Q: What does DFT-r2SCAN give for MgCr2O4 (I41/amd) (+3% biaxial strain in the (001) plane, other dimensions held)?
A: The electron effective mass is 0.90 mₑ.